First-principles data

## monoclinic Sc3Zr2N4(30-1) surface (C2/m, #12)
r2SCAN results
WF: 2.48 eV

## orthorhombic TiW(111) surface (Cmmm, #65)
r2SCAN results
WF: 4.60 eV

## NdGeSi (Imma), (013) surface
r2SCAN results
WF: 4.19 eV

## hexagonal scandium monotelluride(10-10) surface (P63/mmc, #194)
r2SCAN results
WF: 3.48 eV

## Pd4InGe (Pnma), (110) surface
r2SCAN results
WF: 4.54 eV

## cubic V3Ga2N(211) surface (P4132, #213)
r2SCAN results
WF: 3.94 eV

## Pr6N5 (C2/m), (10-1) surface
r2SCAN results
WF: 2.18 eV

## cubic Co2ZnGe(331) surface (Fm-3m, #225)
r2SCAN results
WF: 4.49 eV

## trigonal Cu8In(2-1-11) surface (P-31m, #162)
r2SCAN results
WF: 4.74 eV

## tetragonal Zr5VSb2(100) surface (I4/mcm, #140)
r2SCAN results
WF: 3.93 eV

## rhombohedral Ge2Se3(0001) surface (R-3m, #166)
r²SCAN+rVV10 results
WF: 5.15 eV

## In2Te (P-3m1), (01-11) surface
r²SCAN+rVV10 results
WF: 3.79 eV

## BaPd2InSn (P4/nmm), (112) surface
r2SCAN results
WF: 3.42 eV

## MnFeSi2 (P21), (101) surface
r2SCAN results
WF: 4.99 eV

## orthorhombic Lu4Ni2C5(120) surface (Pmm2, #25), non-spin-polarized
r2SCAN results
WF: 3.26 eV

## tetragonal Sr2MnRuO6(100) surface (I4/m, #87)
r2SCAN results
WF: 4.76 eV